When an O atom (bonded to 2 Ga and 1 Zn; 2.53 Å from the defect) at interstitial H (charge +1; as a hydroxyl; nearest metals Zn at 2.3 Å, Ga at 2.4 Å, Zn at 2.8 Å, Ga at 3.0 Å and Ga at 3.1 Å) in amorphous Ga-Zn oxide (Ga:Zn = 2:1) is calculated with r²SCAN (remark: not checked against measurements; a learned potential made the glass; without the cell's charged background, about 0.2 eV higher per unit of positive charge; with the core hole its sign may differ), the O 1s binding energy shift in the initial-state approximation, relative to the O mean in the pristine film is -0.14 eV and the initial-state O 1s core-level binding energy shift relative to the same atom in the defect-free structure is 0.02 eV. When an O atom (bonded to 4 In; 3.53 Å from the defect) at an O vacancy (charge +2; the missing O was bonded to 3 In; nearest metals In at 2.0 Å, In at 2.0 Å, In at 2.2 Å, In at 3.4 Å and In at 3.4 Å) in amorphous In-Zn-O with In:Zn = 2:1 is calculated with r²SCAN (remark: not checked against measurements; a learned potential made the glass; without the cell's charged background, about 0.2 eV higher per unit of positive charge; with the core hole its sign may differ), the O 1s binding energy shift in the initial-state approximation, relative to the O mean in the pristine film is 0.16 eV and the initial-state O 1s core-level binding energy shift relative to the same atom in the defect-free structure is -0.18 eV. We ran r²SCAN on an O atom (bonded to 1 In, 1 Ga and 2 Zn; 3.59 Å from the defect) at an O vacancy (charge 0; the missing O was bonded to 1 In, 2 Ga and 1 Zn; nearest metals Ga at 1.8 Å, In at 1.8 Å, Zn at 2.5 Å, Ga at 2.5 Å and Ga at 3.5 Å) in a-InGaZnO (In:Ga:Zn = 3:2:1) (remark: not checked against measurements; a learned potential made the glass; with the core hole its sign may differ) and found that its O 1s binding energy shift in the initial-state approximation, relative to the O mean in the pristine film is 0.65 eV and its initial-state O 1s core-level binding energy shift relative to the same atom in the defect-free structure is 0.10 eV. We ran r²SCAN on an O atom (bonded to 2 In and 1 Ga; 3.27 Å from the defect) at an O vacancy (charge 0; the missing O was bonded to 2 In and 1 Ga; nearest metals In at 1.7 Å, In at 1.9 Å, Ga at 2.0 Å, In at 3.6 Å and In at 3.8 Å) in amorphous In-Ga oxide (In:Ga = 2:1) (remark: not checked against measurements; a learned potential made the glass; with the core hole its sign may differ) and found that its O 1s binding energy shift in the initial-state approximation, relative to the O mean in the pristine film is -0.23 eV and its initial-state O 1s core-level binding energy shift relative to the same atom in the defect-free structure is 0.06 eV. When an O atom (bonded to 1 Ga and 2 Zn; 2.81 Å from the defect) at interstitial H (charge -1; as H on metal; nearest metals Zn at 1.7 Å, Zn at 1.7 Å, Zn at 2.6 Å, Ga at 2.7 Å and Zn at 2.7 Å) in amorphous Ga-Zn-O with Ga:Zn = 1:2 is calculated with r²SCAN (remark: not checked against measurements; a learned potential made the glass; usually not the lowest form at this charge; without the cell's charged background, about 0.2 eV higher per unit of positive charge; with the core hole its sign may differ), the O 1s binding energy shift in the initial-state approximation, relative to the O mean in the pristine film is -0.07 eV and the initial-state O 1s core-level binding energy shift relative to the same atom in the defect-free structure is -0.16 eV. We ran r²SCAN on an O atom (bonded to 3 Ga; 2.88 Å from the defect) at an O vacancy (charge 0; the missing O was bonded to 1 Ga and 2 Zn; nearest metals Ga at 1.4 Å, Zn at 1.5 Å, Zn at 1.8 Å, Ga at 3.3 Å and Ga at 3.4 Å) in amorphous Ga-Zn-O with Ga:Zn = 1:1 (remark: not checked against measurements; a learned potential made the glass; with the core hole its sign may differ) and found that its O 1s binding energy shift in the initial-state approximation, relative to the O mean in the pristine film is 0.11 eV and its initial-state O 1s core-level binding energy shift relative to the same atom in the defect-free structure is -0.20 eV. When an O atom (bonded to 3 Ga and 1 Zn; 3.49 Å from the defect) at an O vacancy holding two H (charge +2; as one H on metal and a hydroxyl; the missing O was bonded to 3 Ga and 1 Zn; nearest metals Ga at 1.8 Å, Ga at 2.0 Å, Ga at 2.4 Å, Zn at 2.7 Å and Ga at 3.5 Å) in a-InGaZnO (In:Ga:Zn = 1:4:1) is calculated with r²SCAN (remark: not checked against measurements; a learned potential made the glass; without the cell's charged background, about 0.2 eV higher per unit of positive charge; with the core hole its sign may differ), the O 1s binding energy shift in the initial-state approximation, relative to the O mean in the pristine film is 0.28 eV and the initial-state O 1s core-level binding energy shift relative to the same atom in the defect-free structure is 0.14 eV. We ran r²SCAN on an O atom (bonded to 2 In and 1 Ga; 3.46 Å from the defect) at an O vacancy with one H 2.7 Å away (charge -1; as H on metal; the missing O was bonded to 1 In and 2 Ga; the metals nearest to the vacant site are Ga at 0.8 Å, In at 2.3 Å, Ga at 2.8 Å, Ga at 3.2 Å and Ga at 3.5 Å) in amorphous In-Ga oxide (In:Ga = 1:2) (remark: not checked against measurements; a learned potential made the glass; metals trap two of the electrons, and in HSE06 such forms are almost never as stable as charge +1; without the cell's charged background, about 0.2 eV higher per unit of positive charge; with the core hole its sign may differ) and found that its O 1s binding energy shift in the initial-state approximation, relative to the O mean in the pristine film is -0.63 eV and its initial-state O 1s core-level binding energy shift relative to the same atom in the defect-free structure is 0.17 eV. When an O atom (bonded to 4 Zn; to 1 In and 3 Zn without the defect; 2.65 Å from the defect) at an O vacancy holding one H (charge -1; as H on metal; the missing O was bonded to 4 Zn; nearest metals Zn at 1.7 Å, Zn at 1.8 Å, Zn at 2.3 Å, Zn at 3.2 Å and Zn at 3.4 Å) in amorphous In-Zn-O with In:Zn = 1:2 is calculated with r²SCAN (remark: not checked against measurements; a learned potential made the glass; it may ionize in a larger cell; metals trap two of the electrons, and in HSE06 such forms are almost never as stable as charge +1; includes a lasting rearrangement of the glass; without the cell's charged background, about 0.2 eV higher per unit of positive charge; with the core hole its sign may differ), the O 1s binding energy shift in the initial-state approximation, relative to the O mean in the pristine film is 0.17 eV and the initial-state O 1s core-level binding energy shift relative to the same atom in the defect-free structure is 0.13 eV. We ran r²SCAN on an O atom (bonded to 4 Zn; 2.48 Å from the defect) at two interstitial H from a split H2 (charge 0; as one H on metal and a hydroxyl; the metals nearest to either H are Zn at 1.6 Å, Zn at 2.3 Å, Zn at 2.4 Å, Zn at 2.4 Å and Zn at 2.6 Å) in amorphous In-Zn-O with In:Zn = 1:3 (remark: not checked against measurements; a learned potential made the glass; with the core hole its sign may differ) and found that its O 1s binding energy shift in the initial-state approximation, relative to the O mean in the pristine film is -0.11 eV and its initial-state O 1s core-level binding energy shift relative to the same atom in the defect-free structure is -0.68 eV. We ran r²SCAN on an O atom (bonded to 3 In; 3.25 Å from the defect) at an O vacancy (charge 0; the missing O was bonded to 2 In and 2 Ga; nearest metals In at 1.9 Å, Ga at 1.9 Å, Ga at 2.4 Å, In at 2.4 Å and In at 3.6 Å) in a-InGaZnO (In:Ga:Zn = 2:3:1) (remark: not checked against measurements; a learned potential made the glass; with the core hole its sign may differ) and found that its O 1s binding energy shift in the initial-state approximation, relative to the O mean in the pristine film is -0.55 eV and its initial-state O 1s core-level binding energy shift relative to the same atom in the defect-free structure is -0.15 eV. When an O atom (bonded to 3 Ga; 2.78 Å from the defect) at an O vacancy (charge 0; the missing O was bonded to 3 Ga; nearest metals Ga at 1.4 Å, Ga at 1.7 Å, Ga at 2.3 Å, Ga at 3.3 Å and Ga at 3.4 Å) in amorphous Ga2O3 is calculated with r²SCAN (remark: not checked against measurements; a learned potential made the glass; includes a lasting rearrangement of the glass; with the core hole its sign may differ), the O 1s binding energy shift in the initial-state approximation, relative to the O mean in the pristine film is 0.28 eV and the initial-state O 1s core-level binding energy shift relative to the same atom in the defect-free structure is 0.50 eV. When an O atom (bonded to 3 In and 1 Zn; 2.97 Å from the defect) at interstitial H (charge -1; as a hydroxyl; nearest metals In at 2.7 Å, Zn at 2.7 Å, Zn at 2.7 Å, Ga at 2.9 Å and Zn at 3.0 Å) in a-InGaZnO (In:Ga:Zn = 2:1:2) is calculated with r²SCAN (remark: not checked against measurements; a learned potential made the glass; metals trap two of the electrons, and in HSE06 such forms are almost never as stable as charge +1; includes a lasting rearrangement of the glass; without the cell's charged background, about 0.2 eV higher per unit of positive charge; with the core hole its sign may differ), the O 1s binding energy shift in the initial-state approximation, relative to the O mean in the pristine film is -0.56 eV and the initial-state O 1s core-level binding energy shift relative to the same atom in the defect-free structure is -0.02 eV. When an O atom (bonded to 3 In and 1 Zn; to 2 In and 1 Zn without the defect; 3.65 Å from the defect) at an O vacancy (charge +2; the missing O was bonded to 3 In; nearest metals In at 2.2 Å, In at 2.4 Å, In at 2.7 Å, Zn at 2.9 Å and In at 3.4 Å) in amorphous In-Zn-O with In:Zn = 5:1 is calculated with r²SCAN (remark: not checked against measurements; a learned potential made the glass; without the cell's charged background, about 0.2 eV higher per unit of positive charge; with the core hole its sign may differ), the O 1s binding energy shift in the initial-state approximation, relative to the O mean in the pristine film is 0.36 eV and the initial-state O 1s core-level binding energy shift relative to the same atom in the defect-free structure is 0.07 eV. We ran r²SCAN on an O atom (bonded to 3 Ga; 3.62 Å from the defect) at an O vacancy holding one H (charge +1; as H on metal; the missing O was bonded to 3 Ga; nearest metals Ga at 1.6 Å, Ga at 1.9 Å, Ga at 3.0 Å, Ga at 3.2 Å and Ga at 3.6 Å) in amorphous Ga-Zn-O with Ga:Zn = 5:1 (remark: not checked against measurements; a learned potential made the glass; includes a lasting rearrangement of the glass; without the cell's charged background, about 0.2 eV higher per unit of positive charge; with the core hole its sign may differ) and found that its O 1s binding energy shift in the initial-state approximation, relative to the O mean in the pristine film is 0.27 eV and its initial-state O 1s core-level binding energy shift relative to the same atom in the defect-free structure is 0.04 eV. We ran r²SCAN on an O atom (bonded to 1 In, 1 Ga and 1 Zn; 2.82 Å from the defect) at an O vacancy holding two H (charge +2; as one H on metal and a hydroxyl; the missing O was bonded to 4 Zn; nearest metals Zn at 1.8 Å, Zn at 2.1 Å, Zn at 2.7 Å, Zn at 2.9 Å and Ga at 3.5 Å) in a-InGaZnO (In:Ga:Zn = 1:3:6) (remark: not checked against measurements; a learned potential made the glass; without the cell's charged background, about 0.2 eV higher per unit of positive charge; with the core hole its sign may differ) and found that its O 1s binding energy shift in the initial-state approximation, relative to the O mean in the pristine film is 0.38 eV and its initial-state O 1s core-level binding energy shift relative to the same atom in the defect-free structure is 0.33 eV.